Relaxed structures from a DFT study of BH2 adsorbed on Mo(321) precovered with 10.8 F per nm²

They can include metastable forms and reference structures, such as a clean host or a free molecule. Learned potentials proposed many of the starting structures, and made any amorphous part.

A slab (BF12H2Mo66), relaxed in rev-vdW-DF2 with the first 30 atoms held:
81
Lattice="9.9571 0 0 -1.9914 11.1768 0 0 0 22.5" pbc="T T F"
Mo 0 0 6
Mo 7.966 1.863 6
Mo 5.974 3.726 6
Mo 3.983 5.588 6
Mo 1.991 7.451 6
Mo 0 9.314 6
Mo 2.987 0.532 6.841
Mo 0.996 2.395 6.841
Mo 8.961 4.258 6.841
Mo 6.97 6.121 6.841
Mo 4.978 7.983 6.841
Mo 2.987 9.846 6.841
Mo 5.974 1.065 7.683
Mo 3.983 2.927 7.683
Mo 1.991 4.79 7.683
Mo 0 6.653 7.683
Mo 7.966 8.516 7.683
Mo 5.974 10.379 7.683
Mo 8.961 1.597 8.525
Mo 6.97 3.46 8.525
Mo 4.978 5.322 8.525
Mo 2.987 7.185 8.525
Mo 0.996 9.048 8.525
Mo -0.996 10.911 8.525
Mo 3.983 0.266 9.366
Mo 1.991 2.129 9.366
Mo 0 3.992 9.366
Mo 7.966 5.854 9.366
Mo 5.974 7.717 9.366
Mo 3.983 9.58 9.366
Mo 6.995 0.804 10.206
Mo 4.995 2.671 10.223
Mo 3.004 4.536 10.169
Mo 1.012 6.399 10.213
Mo -0.979 8.269 10.216
Mo 6.988 10.12 10.213
Mo 6.019 5.035 11.048
Mo 0.053 1.304 11.099
Mo 8.016 3.159 11.068
Mo 4.016 6.897 11.085
Mo 2.031 8.775 11.107
Mo 0.046 10.618 11.095
Mo -0.971 5.603 11.847
Mo 4.985 0.021 11.887
Mo 3.014 1.856 11.883
Mo 1.001 3.748 11.861
Mo 6.978 7.459 11.852
Mo 4.989 9.317 11.867
Mo 5.997 2.325 12.734
Mo 3.945 4.178 12.712
Mo 1.979 6.027 12.74
Mo -0.005 7.862 12.748
Mo 7.913 9.712 12.747
Mo 7.935 0.435 12.765
Mo 1.024 1.172 13.507
Mo 9.04 3.003 13.533
Mo 6.96 4.876 13.451
Mo 4.979 6.648 13.499
Mo 3.025 8.611 13.546
Mo 1.108 10.459 13.624
Mo -0.06 5.27 14.334
H 6.488 3.195 14.414
Mo 2.039 3.469 14.366
Mo 7.9 7.115 14.367
Mo 5.951 8.978 14.377
Mo 4.032 10.898 14.377
Mo 3.962 1.618 14.464
B 5.207 3.749 14.508
F -1.014 10.506 14.532
F 9.028 1.176 14.62
F 1.051 8.62 14.643
F 3.138 6.855 14.698
F 8.766 3.737 15.468
F 3.165 0.02 15.568
H 5.104 3.874 15.703
F 5.486 1.034 15.839
F 1.342 4.736 15.802
F -0.798 6.496 15.847
F 7.092 8.216 15.915
F 5.236 10.165 15.896
F 2.993 2.658 15.995

A slab (BF12H2Mo66), relaxed in rev-vdW-DF2 with the first 30 atoms held:
81
Lattice="9.9571 0 0 -1.9914 11.1768 0 0 0 22.5" pbc="T T F"
Mo 0 0 6
Mo 7.966 1.863 6
Mo 5.974 3.726 6
Mo 3.983 5.588 6
Mo 1.991 7.451 6
Mo 0 9.314 6
Mo 2.987 0.532 6.841
Mo 0.996 2.395 6.841
Mo 8.961 4.258 6.841
Mo 6.97 6.121 6.841
Mo 4.978 7.983 6.841
Mo 2.987 9.846 6.841
Mo 5.974 1.065 7.683
Mo 3.983 2.927 7.683
Mo 1.991 4.79 7.683
Mo 0 6.653 7.683
Mo 7.966 8.516 7.683
Mo 5.974 10.379 7.683
Mo 8.961 1.597 8.525
Mo 6.97 3.46 8.525
Mo 4.978 5.322 8.525
Mo 2.987 7.185 8.525
Mo 0.996 9.048 8.525
Mo -0.996 10.911 8.525
Mo 3.983 0.266 9.366
Mo 1.991 2.129 9.366
Mo 0 3.992 9.366
Mo 7.966 5.854 9.366
Mo 5.974 7.717 9.366
Mo 3.983 9.58 9.366
Mo 6.995 0.812 10.19
Mo 4.986 2.683 10.226
Mo 2.999 4.544 10.181
Mo 1.017 6.39 10.222
Mo -0.977 8.251 10.204
Mo 6.981 10.129 10.205
Mo 0.026 1.331 11.056
Mo 8.006 3.188 11.086
Mo 5.996 5.055 11.088
Mo 4.022 6.899 11.095
Mo 2.047 8.762 11.091
Mo 0.039 10.625 11.054
Mo 4.971 0.004 11.872
Mo 2.993 1.882 11.864
Mo 1.011 3.73 11.885
Mo -0.998 5.615 11.868
Mo 6.991 7.449 11.868
Mo 4.989 9.35 11.858
Mo 5.987 2.323 12.715
Mo 7.951 9.771 12.681
Mo 7.941 0.472 12.763
Mo 3.966 4.174 12.806
Mo 1.965 6.025 12.766
Mo -0.021 7.941 12.761
Mo 0.991 10.448 13.437
Mo 1.005 1.088 13.484
Mo 9.015 3.019 13.507
Mo 6.964 4.774 13.593
Mo 5.06 6.828 13.582
Mo 3.07 8.619 13.556
Mo 0.013 5.329 14.323
Mo 7.96 7.251 14.325
Mo 3.925 1.568 14.411
Mo 1.954 3.49 14.385
Mo 6.018 9.121 14.37
Mo 3.961 10.886 14.376
B 5.238 3.452 14.543
H 4.324 4.446 14.596
F 1.122 8.708 14.637
F 9.07 1.244 14.666
F 3.146 6.869 14.713
F 2.224 0.209 15.183
F 8.148 3.887 15.236
F 6.107 5.91 15.245
H 5.545 3.39 15.708
F -0.754 6.536 15.811
F 5.031 0.659 15.942
F 2.956 2.621 15.948
F 1.181 4.619 15.902
F 7.264 8.466 15.863
F 5.223 10.243 15.898

A slab (BF12H2Mo66), relaxed in rev-vdW-DF2 with the first 30 atoms held:
81
Lattice="9.9571 0 0 -1.9914 11.1768 0 0 0 22.5" pbc="T T F"
Mo 0 0 6
Mo 7.966 1.863 6
Mo 5.974 3.726 6
Mo 3.983 5.588 6
Mo 1.991 7.451 6
Mo 0 9.314 6
Mo 2.987 0.532 6.841
Mo 0.996 2.395 6.841
Mo 8.961 4.258 6.841
Mo 6.97 6.121 6.841
Mo 4.978 7.983 6.841
Mo 2.987 9.846 6.841
Mo 5.974 1.065 7.683
Mo 3.983 2.927 7.683
Mo 1.991 4.79 7.683
Mo 0 6.653 7.683
Mo 7.966 8.516 7.683
Mo 5.974 10.379 7.683
Mo 8.961 1.597 8.525
Mo 6.97 3.46 8.525
Mo 4.978 5.322 8.525
Mo 2.987 7.185 8.525
Mo 0.996 9.048 8.525
Mo -0.996 10.911 8.525
Mo 3.983 0.266 9.366
Mo 1.991 2.129 9.366
Mo 0 3.992 9.366
Mo 7.966 5.854 9.366
Mo 5.974 7.717 9.366
Mo 3.983 9.58 9.366
Mo 6.989 0.81 10.235
Mo 4.995 2.676 10.212
Mo 2.994 4.548 10.158
Mo 1.008 6.396 10.207
Mo -0.986 8.27 10.199
Mo 6.985 10.118 10.23
Mo 0.046 1.309 11.096
Mo 8.004 3.175 11.095
Mo 6.009 5.047 11.051
Mo 4.02 6.894 11.073
Mo 2.047 8.775 11.098
Mo 0.042 10.623 11.094
Mo 3.005 1.865 11.832
Mo -0.965 5.607 11.826
Mo 5.01 0.027 11.851
Mo 1.011 3.74 11.852
Mo 6.964 7.448 11.89
Mo 5.001 9.297 11.915
Mo 3.957 4.184 12.691
Mo -0.025 7.869 12.709
Mo 7.924 9.737 12.748
Mo 7.933 0.439 12.794
Mo 5.952 2.356 12.78
Mo 1.984 6.026 12.75
Mo 1.028 1.175 13.519
Mo 9.03 3.015 13.496
Mo 7.033 4.886 13.54
Mo 2.989 8.639 13.533
Mo 1.023 10.48 13.535
Mo 5.073 6.574 13.666
Mo 0.044 5.287 14.312
Mo 8.024 7.206 14.346
Mo 3.96 1.524 14.37
Mo 2.023 3.433 14.35
Mo 5.894 8.964 14.393
Mo 3.972 10.856 14.398
H 6.174 3.193 14.517
B 5.129 4.045 14.558
F 2.976 6.82 14.578
F 1.054 8.703 14.649
F -0.892 10.571 14.629
F 9.062 1.239 14.651
F 8.192 3.925 15.239
F 5.248 7.285 15.609
H 4.909 4.098 15.744
F -0.672 6.532 15.815
F 7.476 8.571 15.754
F 5.138 0.795 15.923
F 2.932 2.427 15.935
F 1.246 4.581 15.861
F 5.164 10.173 15.919

A slab (BF12H2Mo66), relaxed in rev-vdW-DF2 with the first 30 atoms held:
81
Lattice="9.9571 0 0 -1.9914 11.1768 0 0 0 22.5" pbc="T T F"
Mo 0 0 6
Mo 7.966 1.863 6
Mo 5.974 3.726 6
Mo 3.983 5.588 6
Mo 1.991 7.451 6
Mo 0 9.314 6
Mo 2.987 0.532 6.841
Mo 0.996 2.395 6.841
Mo 8.961 4.258 6.841
Mo 6.97 6.121 6.841
Mo 4.978 7.983 6.841
Mo 2.987 9.846 6.841
Mo 5.974 1.065 7.683
Mo 3.983 2.927 7.683
Mo 1.991 4.79 7.683
Mo 0 6.653 7.683
Mo 7.966 8.516 7.683
Mo 5.974 10.379 7.683
Mo 8.961 1.597 8.525
Mo 6.97 3.46 8.525
Mo 4.978 5.322 8.525
Mo 2.987 7.185 8.525
Mo 0.996 9.048 8.525
Mo -0.996 10.911 8.525
Mo 3.983 0.266 9.366
Mo 1.991 2.129 9.366
Mo 0 3.992 9.366
Mo 7.966 5.854 9.366
Mo 5.974 7.717 9.366
Mo 3.983 9.58 9.366
Mo 6.992 0.808 10.206
Mo 4.992 2.671 10.218
Mo 3.004 4.539 10.168
Mo 1.015 6.401 10.21
Mo -0.981 8.272 10.21
Mo 6.987 10.118 10.215
Mo 6.017 5.034 11.048
Mo 0.054 1.306 11.095
Mo 8.013 3.172 11.085
Mo 4.022 6.897 11.085
Mo 2.037 8.776 11.105
Mo 0.043 10.62 11.091
Mo -0.977 5.613 11.837
Mo 4.982 0.016 11.883
Mo 3.012 1.857 11.884
Mo 1.01 3.753 11.851
Mo 6.978 7.454 11.865
Mo 4.993 9.319 11.869
Mo 5.989 2.329 12.727
Mo 3.951 4.179 12.711
Mo 1.986 6.028 12.75
Mo -0.006 7.872 12.732
Mo 7.912 9.721 12.748
Mo 7.93 0.44 12.765
Mo 1.011 1.184 13.506
Mo 9.037 3.021 13.492
Mo 6.992 4.899 13.518
Mo 5.006 6.631 13.5
Mo 3.033 8.618 13.55
Mo 1.098 10.447 13.62
Mo 0.02 5.302 14.315
H 6.361 3.071 14.415
Mo 2.009 3.458 14.377
Mo 7.925 7.157 14.368
Mo 5.957 8.991 14.381
Mo 4.031 10.901 14.372
Mo 3.935 1.595 14.453
B 5.182 3.735 14.499
F -1.022 10.521 14.537
F 9.018 1.234 14.638
F 1.052 8.61 14.638
F 3.181 6.873 14.719
F 8.237 3.933 15.243
F 1.177 11.17 15.57
H 5.097 3.895 15.691
F 5.471 1.036 15.829
F -0.736 6.53 15.821
F 1.21 4.613 15.872
F 7.125 8.254 15.918
F 5.237 10.177 15.898
F 2.974 2.632 15.991

A slab (BF12H2Mo66), relaxed in rev-vdW-DF2 with the first 30 atoms held:
81
Lattice="9.9571 0 0 -1.9914 11.1768 0 0 0 22.5" pbc="T T F"
Mo 0 0 6
Mo 7.966 1.863 6
Mo 5.974 3.726 6
Mo 3.983 5.588 6
Mo 1.991 7.451 6
Mo 0 9.314 6
Mo 2.987 0.532 6.841
Mo 0.996 2.395 6.841
Mo 8.961 4.258 6.841
Mo 6.97 6.121 6.841
Mo 4.978 7.983 6.841
Mo 2.987 9.846 6.841
Mo 5.974 1.065 7.683
Mo 3.983 2.927 7.683
Mo 1.991 4.79 7.683
Mo 0 6.653 7.683
Mo 7.966 8.516 7.683
Mo 5.974 10.379 7.683
Mo 8.961 1.597 8.525
Mo 6.97 3.46 8.525
Mo 4.978 5.322 8.525
Mo 2.987 7.185 8.525
Mo 0.996 9.048 8.525
Mo -0.996 10.911 8.525
Mo 3.983 0.266 9.366
Mo 1.991 2.129 9.366
Mo 0 3.992 9.366
Mo 7.966 5.854 9.366
Mo 5.974 7.717 9.366
Mo 3.983 9.58 9.366
Mo 6.988 0.815 10.22
Mo 4.997 2.683 10.208
Mo 2.993 4.529 10.176
Mo 1.009 6.402 10.219
Mo -0.982 8.261 10.216
Mo 6.979 10.123 10.219
Mo 6.009 5.057 11.028
Mo 0.026 1.319 11.101
Mo 8.001 3.179 11.092
Mo 4.025 6.898 11.085
Mo 2.044 8.772 11.106
Mo 0.044 10.622 11.082
Mo 5.007 0.01 11.845
Mo 2.986 1.864 11.854
Mo 0.996 3.736 11.88
Mo -0.978 5.591 11.864
Mo 6.987 7.46 11.877
Mo 5.003 9.324 11.873
Mo 5.917 2.372 12.726
Mo 3.964 4.206 12.742
Mo 1.977 6.027 12.732
Mo -0.034 7.872 12.728
Mo 7.95 0.468 12.77
Mo 7.933 9.768 12.778
Mo 1.071 1.149 13.457
Mo 7.042 4.861 13.526
Mo 5.044 6.679 13.519
Mo 1.05 10.468 13.533
Mo 8.865 2.925 13.643
Mo 3.02 8.631 13.562
Mo 1.982 3.466 14.319
Mo 0 5.33 14.317
Mo 4.013 1.542 14.355
Mo 7.95 7.207 14.383
Mo 5.952 8.983 14.388
Mo 3.966 10.875 14.362
B 5.216 4.077 14.545
H 3.944 4.587 14.558
F -0.893 10.557 14.639
F 8.024 1.298 14.74
F 3.174 6.901 14.728
F 1.094 8.688 14.655
F 0.396 2.141 15.208
F 8.029 3.951 15.279
H 5.43 3.866 15.71
F 1.247 4.669 15.83
F -0.717 6.554 15.836
F 5.141 0.775 15.92
F 3.068 2.547 15.882
F 7.173 8.326 15.923
F 5.12 10.066 15.909
